PET-OMat-S (machine-learned potential) run on Bi2Sr in Cmcm finished: formation energy = -0.57 eV atom⁻¹
AM05 run on MoNbGe2Si2 in F222 finished: near-Fermi-level density of states (DOS, window half-width ≈ 0.2 eV) = 0.457 states/eV per atom
SevenNet-0 (machine-learned potential) run on Sn2TaBa3O9 in P4/mmm finished: K_0 = 113 GPa
PBEsol run on HfZrO4 in P-4m2, +2.4% uniaxial strain along [001] finished: mean atomic volume = 11.2 Å³ per atom
PET-OMat-S+D3(BJ) (machine-learned potential) run on Zn2SrBaO2S2 in Amm2 finished: mean atomic volume = 18.5 Å³ per atom
HSE03 run on GaInS2 in P-6m2, with the lattice vectors of InGaSe2 finished: calculated E_gap = 1.19 eV
PBE+D3 run on MgCdZnO3 in P3m1, +3% uniaxial strain along [0001] finished: lowest Γ-point phonon frequency excluding acoustic modes (imaginary reported as negative) = 53.61 cm-1
PBEsol run on vacancy-ordered double perovskite Cs2PtCl6 in Fm-3m, +0.75% biaxial strain in the (001) plane finished: low-frequency dielectric constant = 5.6
GFN1-xTB (tight binding) run on W2S3Se in P3m1 finished: mean atomic volume = 17.4 Å³ per atom
PBEsol run on Ge2BiSb3Te4Se4 in Cm finished: lattice parameter along the a axis = 12.97 Å, b lattice parameter = 5.830 Å, c lattice constant = 11.89 Å, calculated density = 6.309 g/cc, mean nearest-neighbour (NN) spacing = 2.724 Å, β angle of the conventional unit cell = 115.2 degrees
PBEsol run on Al2CdO4 in R3m, with the lattice vectors of CdGa2O4 finished: calculated smallest direct gap = 1.976 eV
LDA run on Ta2S5 in I4/mmm finished: formation energy = -0.58 eV atom⁻¹